Simulation summary

α-cristobalite SiO2(101) with 2.4 OSiMe3 and 2.4 OH per nm², O atom (in O4Ru; bonded to Ru, and to C of the surface) of reacted RuO4 (turned into CH3O4Ru (with CH3 from the slab, on Si)), coverage 0.61 per nm²; PBEsol ΔSCF on r²SCAN+rVV10 geometries (remark: not checked against measurements; one of several forms of this termination; other products may be lower; less sure, as electrons probably drifted into a level that the hole pulls down); O 1s core-level shift (CLS) from the line of O bound to Ru in gas-phase RuO4 -1.92 eV
a-InGaZnO4 model prepared by cooling at 3 K/ps, O atom (neighbours Ga at 1.94 Å (which has 5 O), Zn at 2.01 Å (4 O), In at 2.06 Å (4 O); 2.79 Å from the defect) at an O vacancy (charge 0; the missing O was bonded to 1 Ga and 2 Zn; nearest metals Ga at 1.4 Å, Zn at 1.8 Å, Zn at 1.9 Å, Ga at 2.9 Å and Ga at 3.0 Å); HSE06 ΔSCF on r²SCAN geometries (remark: not checked against measurements; a learned potential made the glass); O 1s core-level shift (CLS) from the mean O binding energy in the pristine film -0.81 eV
SiO2 film on the Si(001) substrate, O atom (bonded to 2 Si at 1.61 to 1.63 Å with an angle of 137°; 0.3 Å into the Si from the interface) in a stack; HSE06 ΔSCF (remark: atoms' shifts narrowly missed their lab check; one small model of the interface; includes this model's interface dipole); oxygen 1s binding energy minus its average over the interior of the amorphous SiO2 layer -0.99 eV
monoclinic HfO2(010) sandwiched between TiN(001) electrodes with an excess of 3.7 O atoms/nm², O atom (bonded to 2 Ti at 1.80 to 2.65 Å and 1 Hf at 1.96 Å; bonded to the added Ti; 1.8 Å into the monoclinic HfO2(010) from the electrode's outer plane) at Ti on Hf's site (3.2 Å into the monoclinic HfO2(010) from the electrode's outer plane) in a stack; LAK ΔSCF on r²SCAN geometries (remark: atoms' shifts narrowly missed their lab check; one small model of the interface); change in the same atom's O 1s binding energy on introducing the defect -0.57 eV
GaAs(110) (clean surface), O atom (bonded to H and C, and to Ga of the surface) of intact adsorbed EtOH, θ = 0.74 nm⁻²; HSE06 ΔSCF on r²SCAN+rVV10 geometries (remark: not checked against measurements); core-level O 1s binding-energy shift (relative to O bonded to H and C in gaseous EtOH) -0.36 eV
amorphous Al2O3 with 7.2 F atoms/nm², O atom (bonded to C, and to Al of the surface) of intact adsorbed acetic acid, θ = 0.90 nm⁻²; HSE06 ΔSCF on r²SCAN+rVV10 geometries (remark: not checked against measurements; one small patch, and a learned potential made the glass; the surface is metastable, as it has a lower form); O 1s core-level shift (CLS) from the line of O bound to C in gas-phase AcOH 1.90 eV
Si, oxygen–boron defect pair (O(i)–B(Si)), charge -1, atom: O with 2 Si at 1.61 to 1.62 Å, part of the defect; r²SCAN ΔSCF (remark: such values missed their lab check; one k-point can split like atoms by about 0.3 eV); O 1s core-level binding energy shift relative to interstitial O in charge state 0 -0.39 eV; initial-state component of the O 1s XPS chemical shift, referenced to the oxygen interstitial in the 0 charge state -0.38 eV; final-state contribution to the O 1s core-level shift relative to interstitial O in charge state 0 -0.01 eV
amorphous 1:4:1 indium-gallium-zinc oxide, O atom (neighbours Ga at 1.93 Å (which has 4 O), Zn at 1.97 Å (4 O), In at 2.24 Å (5 O), In at 2.25 Å (4 O); 2.79 Å from the defect) at an O vacancy (charge 0; the missing O was bonded to 1 In and 2 Ga; nearest metals In at 1.1 Å, Ga at 1.5 Å, Ga at 3.2 Å, Ga at 3.3 Å and Ga at 3.4 Å); LAK ΔSCF on r²SCAN geometries (remark: not checked against measurements; a learned potential made the glass; includes a lasting rearrangement of the glass); O 1s core-level shift (CLS) from the mean O binding energy in the pristine film 0.18 eV
amorphous oxide of In and Ga in the atomic ratio 1:1, O atom (neighbours Ga at 1.90 Å (which has 4 O), Ga at 1.92 Å (5 O), In at 2.07 Å (5 O)), no defects, quench #1; LAK ΔSCF on r²SCAN geometries (remark: not checked against measurements; a learned potential made the glass); O 1s core-level shift (CLS) from the mean O binding energy in the pristine film -0.02 eV
anatase TiO2, hydrogen–aluminum defect pair (H(i)–Al(Ti)), charge 0, atom: O with 1 H at 0.98 Å, 1 Al at 1.96 Å and 2 Ti at 2.10 to 2.22 Å, 1.0 Å from the defect; r²SCAN ΔSCF (remark: such values missed their lab check); O 1s binding energy shift with respect to the pristine bulk 1.79 eV; initial-state component of the oxygen 1s XPS chemical shift, referenced to the defect-free host 0.64 eV; final-state contribution to the O 1s core-level shift relative to the perfect crystal 1.15 eV
amorphous SiO2 between TiN(001) electrodes with 1.7 more O per nm², O atom (bonded to 2 Si at 1.62 to 1.71 Å with an angle of 96°; 2.6 Å from the defect's centre; 3.8 Å into the amorphous SiO2 from the electrode's outer plane) at interstitial O (2.0 Å into the amorphous SiO2 from the electrode's outer plane) in a stack; LAK ΔSCF on r²SCAN geometries (remark: atoms' shifts narrowly missed their lab check; one small model of the interface); change in the same atom's O 1s binding energy on introducing the defect -1.34 eV
amorphous In-Zn oxide (In:Zn = 1:2), O atom (neighbours Zn at 1.91 Å (which has 4 O), Zn at 1.98 Å (5 O), In at 2.07 Å (6 O), Zn at 2.12 Å (5 O)), defect-free, quenched sample 2; r²SCAN ΔSCF (remark: not checked against measurements; a learned potential made the glass); O 1s core-level shift (CLS) from the mean O binding energy in the pristine film -0.20 eV